Task: estimate the harmonic transition-state theory on optB88-vdW//rev-vdW-DF2 result for dissociation of adsorbed CHOH into COH* and H* on Si-terminated Mo3Si(110) (remark: the same calculation in rev-vdW-DF2 missed its lab check on barriers).
Answer: log10 of the forward rate coefficient in s⁻¹ at 200 °C 6.1, log10 of the forward rate coefficient in s⁻¹ at 300 °C 7.5, log10 of the forward rate coefficient in s⁻¹ at 400 °C 8.5 and log10 of the reverse rate coefficient in s⁻¹ per surface site at 300 °C, for unit coverages of the reacting species 10.9

Task: estimate the harmonic transition-state theory on rev-vdW-DF2 result for *CH3C(CH2)O + *O → *CH2C(CH2)O + *OH on Ru(10-15) (remark: this method missed its lab check on barriers; the barrier may be too low, as DFT didn't follow the whole path).
Answer: log10 of the forward rate constant in s⁻¹ at 200 °C, per site at unit coverages -0.9, log10 of the forward rate constant in s⁻¹ at 300 °C, per site at unit coverages 1.4, log10 of the forward rate constant in s⁻¹ at 400 °C, per site at unit coverages 3.0 and log10 of the reverse rate coefficient in s⁻¹ per surface site at 300 °C, for unit coverages of the reacting species 2.5

Task: estimate the harmonic transition-state theory on RPBE//rev-vdW-DF2 result for the splitting of surface-bound AlO into adsorbed aluminum and oxygen atoms on Mo(110) (remark: the saddle has no imaginary mode on a rigid slab).
Answer: log10 of the forward rate coefficient in s⁻¹ at 200 °C 11.1, log10 of the forward rate coefficient in s⁻¹ at 300 °C 11.4, log10 of the forward rate coefficient in s⁻¹ at 400 °C 11.6 and log10 of the reverse rate coefficient in s⁻¹ per surface site at 300 °C, for unit coverages of the reacting species 8.4

Task: estimate the harmonic transition-state theory on RPBE//rev-vdW-DF2 result for the reaction Rh(hfac)(CO)2* → Rh(CF3C(O)CC(CF3)O)(CO)2* + H* on Rh(211) (hfac: hexafluoroacetylacetonate).
Answer: log10 of the forward rate coefficient in s⁻¹ at 200 °C -2.1, log10 of the forward rate coefficient in s⁻¹ at 300 °C 0.5, log10 of the forward rate coefficient in s⁻¹ at 400 °C 2.4, log10 of the reverse rate coefficient in s⁻¹ per surface site at 300 °C, for unit coverages of the reacting species -2.9 and log10 of the reactive sticking probability at 300 °C -5.4

Task: estimate the harmonic transition-state theory on optB88-vdW//rev-vdW-DF2 result for the dissociation of adsorbed CNH2 into adsorbed CNH and H on the Hf/N-terminated HfN(100) surface (remark: the same calculation in rev-vdW-DF2 missed its lab check on barriers; the program warned about an electronic state).
Answer: log10 of the forward rate coefficient in s⁻¹ at 200 °C 8.0, log10 of the forward rate coefficient in s⁻¹ at 300 °C 8.9, log10 of the forward rate coefficient in s⁻¹ at 400 °C 9.6 and log10 of the reverse rate coefficient in s⁻¹ per surface site at 300 °C, for unit coverages of the reacting species -2.6

Q: What does harmonic transition-state theory on rev-vdW-DF2 give for *HCOOH → *HCOO + *H over W(110) (remark: this method missed its lab check on barriers)?
A: The log10 of the forward rate coefficient in s⁻¹ at 200 °C is 7.6, the log10 of the forward rate coefficient in s⁻¹ at 300 °C is 8.6, the log10 of the forward rate coefficient in s⁻¹ at 400 °C is 9.3, the log10 of the reverse rate coefficient in s⁻¹ per surface site at 300 °C, for unit coverages of the reacting species is -1.9 and the log10 of the reactive sticking probability at 300 °C is 0.0.

Q: What does harmonic transition-state theory on r2SCAN+rVV10//rev-vdW-DF2 give for the reaction CH3C(CH3)OH* → CH3C(CH3)O* + H* on Cu(111) (remark: the same calculation in rev-vdW-DF2 missed its lab check on barriers)?
A: The log10 of the forward rate coefficient in s⁻¹ at 200 °C is 10.3, the log10 of the forward rate coefficient in s⁻¹ at 300 °C is 11.1, the log10 of the forward rate coefficient in s⁻¹ at 400 °C is 11.7 and the log10 of the reverse rate coefficient in s⁻¹ per surface site at 300 °C, for unit coverages of the reacting species is 3.4.

Q: What does harmonic transition-state theory on RPBE//rev-vdW-DF2 give for the reaction SiH3SiH2SiH2* → SiH3SiH2* + SiH2* on Si-terminated Mo5Si3(110) (remark: a bond is so stretched that an adsorbate may be little more than its pieces)?
A: The log10 of the forward rate coefficient in s⁻¹ at 200 °C is 6.5, the log10 of the forward rate coefficient in s⁻¹ at 300 °C is 7.6 and the log10 of the forward rate coefficient in s⁻¹ at 400 °C is 8.3.

Task: estimate the harmonic transition-state theory on optB88-vdW//rev-vdW-DF2 result for the reaction CH2CHCH2* → CH2CHCH* + H* on Al/Ni-terminated NiAl(110) (remark: the same calculation in rev-vdW-DF2 missed its lab check on barriers).
Answer: log10 of the forward rate coefficient in s⁻¹ at 200 °C 3.6, log10 of the forward rate coefficient in s⁻¹ at 300 °C 5.2, log10 of the forward rate coefficient in s⁻¹ at 400 °C 6.2 and log10 of the reverse rate coefficient in s⁻¹ per surface site at 300 °C, for unit coverages of the reacting species 6.8

Q: What does harmonic transition-state theory on rev-vdW-DF2 give for the reaction SiH3Cl* → SiH3* + Cl* on Si-terminated C54-TiSi2(111) precovered with 10.3 Cl per nm² (lateral cell area: 1.36 nm²) (remark: this method missed its lab check on clean surfaces' barriers; the surface itself rearranges; the layer rearranges into a lower form than its reference; the layer has a lower arrangement that the search missed; the barrier may be too high, as the path starts above the reactants' lowest state; counts from the reactant's rearranged layer; the top may be too high, as its layer is in a higher form than the reactant's; may include a further rebuilding of the surface)?
A: The log10 of the forward rate coefficient in s⁻¹ at 200 °C is -14.6, the log10 of the forward rate coefficient in s⁻¹ at 300 °C is -10.2, the log10 of the forward rate coefficient in s⁻¹ at 400 °C is -7.2 and the log10 of the reverse rate coefficient in s⁻¹ per surface site at 300 °C, for unit coverages of the reacting species is -2.0.

Q: What does harmonic transition-state theory on RPBE//rev-vdW-DF2 give for the reaction MoH2Cp2* + H* → MoH2(Cp)* + CpH* on Si-terminated tetragonal MoSi2(112) (remark: the path may rise further; only an estimate, as no saddle converged; further bonds break past the saddle)?
A: The log10 of the forward rate constant in s⁻¹ at 200 °C, per site at unit coverages is -6.3, the log10 of the forward rate constant in s⁻¹ at 300 °C, per site at unit coverages is -2.8, the log10 of the forward rate constant in s⁻¹ at 400 °C, per site at unit coverages is -0.3 and the log10 of the reverse rate coefficient in s⁻¹ per surface site at 300 °C, for unit coverages of the reacting species is -13.0.

Task: estimate the harmonic transition-state theory on RPBE//rev-vdW-DF2 result for the reaction cyclo[CH2CH2CH2CH2CH]* → cyclo[CH2CH2CH2CHCH]* + H* on Si-terminated CoSi2(111).
Answer: log10 of the forward rate coefficient in s⁻¹ at 200 °C 2.1, log10 of the forward rate coefficient in s⁻¹ at 300 °C 4.0, log10 of the forward rate coefficient in s⁻¹ at 400 °C 5.3 and log10 of the reverse rate coefficient in s⁻¹ per surface site at 300 °C, for unit coverages of the reacting species 8.7

Task: estimate the harmonic transition-state theory on RPBE//rev-vdW-DF2 result for the reaction Mo(NH)Cl2* + H* → Mo(NH)Cl* + HCl* on Mo/N-terminated β-Mo2N(001) (remark: the saddle is only one stage's, and another may be higher; DFT didn't follow the whole path).
Answer: log10 of the forward rate constant in s⁻¹ at 200 °C, per site at unit coverages -13.3, log10 of the forward rate constant in s⁻¹ at 300 °C, per site at unit coverages -8.7, log10 of the forward rate constant in s⁻¹ at 400 °C, per site at unit coverages -5.5 and log10 of the reverse rate coefficient in s⁻¹ per surface site at 300 °C, for unit coverages of the reacting species 3.3

Q: What does harmonic transition-state theory on RPBE//rev-vdW-DF2 give for O–P bond scission of PO* to O* + P* over the Al/Co termination of CoAl(110)?
A: The log10 of the forward rate coefficient in s⁻¹ at 200 °C is 7.5, the log10 of the forward rate coefficient in s⁻¹ at 300 °C is 8.3, the log10 of the forward rate coefficient in s⁻¹ at 400 °C is 8.9 and the log10 of the reverse rate coefficient in s⁻¹ per surface site at 300 °C, for unit coverages of the reacting species is 6.7.

Q: What does harmonic transition-state theory on rev-vdW-DF2 give for the reaction NH* + O* → OH* + N* on Si-terminated MnP-type RhSi(011) (axes b < a < c) (remark: this method missed its lab check on barriers; a lower minimum lies just before the saddle)?
A: The log10 of the forward rate constant in s⁻¹ at 200 °C, per site at unit coverages is 13.0, the log10 of the forward rate constant in s⁻¹ at 300 °C, per site at unit coverages is 13.1 and the log10 of the forward rate constant in s⁻¹ at 400 °C, per site at unit coverages is 13.1.

Q: What does harmonic transition-state theory on r2SCAN+rVV10//rev-vdW-DF2 give for SiF* → F* + Si* on Si-terminated IrSi(011) (b < a < c setting) (remark: the same calculation in rev-vdW-DF2 missed its lab check on barriers)?
A: The log10 of the forward rate coefficient in s⁻¹ at 200 °C is 4.8, the log10 of the forward rate coefficient in s⁻¹ at 300 °C is 6.2, the log10 of the forward rate coefficient in s⁻¹ at 400 °C is 7.2 and the log10 of the reverse rate coefficient in s⁻¹ per surface site at 300 °C, for unit coverages of the reacting species is 4.2.

Q: What does harmonic transition-state theory on r2SCAN+rVV10//rev-vdW-DF2 give for the dissociation of adsorbed HN(CH3)2 into adsorbed N(CH3)2 and H on the N/Ti-terminated TiN(100) surface (remark: the same calculation in rev-vdW-DF2 missed its lab check on barriers)?
A: The log10 of the forward rate coefficient in s⁻¹ at 200 °C is 2.8, the log10 of the forward rate coefficient in s⁻¹ at 300 °C is 4.5, the log10 of the forward rate coefficient in s⁻¹ at 400 °C is 5.7, the log10 of the reverse rate coefficient in s⁻¹ per surface site at 300 °C, for unit coverages of the reacting species is 6.2 and the log10 of the reactive sticking probability at 300 °C is -3.0.

Q: What does harmonic transition-state theory on r2SCAN+rVV10//rev-vdW-DF2 give for the reaction Ir(cod)* + O* → Ir(cyclo[CCH2CH2CHCHCH2CH2CH])* + OH* on Ir(211) (cod: 1,5-cyclooctadiene) (remark: the same calculation in rev-vdW-DF2 missed its lab check on barriers)?
A: The log10 of the forward rate constant in s⁻¹ at 200 °C, per site at unit coverages is 1.0, the log10 of the forward rate constant in s⁻¹ at 300 °C, per site at unit coverages is 3.1, the log10 of the forward rate constant in s⁻¹ at 400 °C, per site at unit coverages is 4.5 and the log10 of the reverse rate coefficient in s⁻¹ per surface site at 300 °C, for unit coverages of the reacting species is -0.4.

Q: What does harmonic transition-state theory on rev-vdW-DF2 give for the elementary step Ta(NH)Br5(ad) → TaBr5(ad) + NH(ad) on ε-TaN(10-11) terminated by N atoms (remark: this method missed its lab check on barriers; only an estimate, as no saddle converged; a reactant or product has no intact minimum; further bonds break past the saddle)?
A: The log10 of the forward rate coefficient in s⁻¹ at 200 °C is 6.3, the log10 of the forward rate coefficient in s⁻¹ at 300 °C is 7.4 and the log10 of the forward rate coefficient in s⁻¹ at 400 °C is 8.1.

Q: What does harmonic transition-state theory on rev-vdW-DF2 give for dissociation of adsorbed SiCl2OCH3 into SiClOCH3* and Cl* on Si-terminated TaSi2(10-12) (remark: this method missed its lab check on barriers; the surface itself rearranges)?
A: The log10 of the forward rate coefficient in s⁻¹ at 200 °C is 7.2, the log10 of the forward rate coefficient in s⁻¹ at 300 °C is 8.0, the log10 of the forward rate coefficient in s⁻¹ at 400 °C is 8.5 and the log10 of the reverse rate coefficient in s⁻¹ per surface site at 300 °C, for unit coverages of the reacting species is 8.6.

Q: What does harmonic transition-state theory on rev-vdW-DF2 give for cleavage of fluorine from surface-bound SiF4, with SiF3 and F both staying adsorbed, on tetragonal WSi2(112) terminated by silicon (remark: this method missed its lab check on barriers; DFT didn't follow the whole path)?
A: The log10 of the forward rate coefficient in s⁻¹ at 200 °C is 2.1, the log10 of the forward rate coefficient in s⁻¹ at 300 °C is 3.7, the log10 of the forward rate coefficient in s⁻¹ at 400 °C is 4.8, the log10 of the reverse rate coefficient in s⁻¹ per surface site at 300 °C, for unit coverages of the reacting species is -5.1 and the log10 of the reactive sticking probability at 300 °C is -9.5.

Task: estimate the harmonic transition-state theory on optB88-vdW//rev-vdW-DF2 result for the reaction PtCl2(CO)2* + Si* → PtCl(CO)2* + SiCl* on Si-terminated PtSi(011) (axes b < a < c) (remark: the same calculation in rev-vdW-DF2 missed its lab check on barriers; a pose with a barely broken bond is lower; the saddle has no imaginary mode on a rigid slab).
Answer: log10 of the forward rate constant in s⁻¹ at 200 °C, per site at unit coverages 10.7, log10 of the forward rate constant in s⁻¹ at 300 °C, per site at unit coverages 10.7 and log10 of the forward rate constant in s⁻¹ at 400 °C, per site at unit coverages 10.7

Task: estimate the harmonic transition-state theory on RPBE//rev-vdW-DF2 result for the reaction AlCpCl2* → AlCl2* + (Cp)* on Al-terminated θ-CuAl2(001).
Answer: log10 of the forward rate coefficient in s⁻¹ at 200 °C 5.2, log10 of the forward rate coefficient in s⁻¹ at 300 °C 6.2, log10 of the forward rate coefficient in s⁻¹ at 400 °C 6.9, log10 of the reverse rate coefficient in s⁻¹ per surface site at 300 °C, for unit coverages of the reacting species 5.8 and log10 of the reactive sticking probability at 300 °C -4.0

Task: estimate the harmonic transition-state theory on rev-vdW-DF2 result for dissociation of adsorbed SiClOCH3 into SiOCH3* and Cl* on Si-terminated NbSi2(10-12) (remark: this method missed its lab check on barriers).
Answer: log10 of the forward rate coefficient in s⁻¹ at 200 °C 8.4, log10 of the forward rate coefficient in s⁻¹ at 300 °C 9.3, log10 of the forward rate coefficient in s⁻¹ at 400 °C 9.9 and log10 of the reverse rate coefficient in s⁻¹ per surface site at 300 °C, for unit coverages of the reacting species 3.4